DFT results

When a surface Cu atom (bonded to 9 Cu, and to Cl and Al of the adsorbate; 0.1 Å above the adsorbate-free surface's top heavy atom) beside the adsorbed product of the step AlCl3 → AlCl2* + Cl* on bare Cu(111) (coverage 1.14 per nm²) is calculated with RPBE ΔSCF on r²SCAN+rVV10 geometries (remark: its lab check passed, but had no case like this; the product may have lower forms), the core-level Cu 2p3/2 binding energy (from the Fermi level, calibrated to one measured line) is 932.54 eV and the core-level Cu 2p3/2 binding-energy shift (relative to the substrate's own line) is -0.27 eV.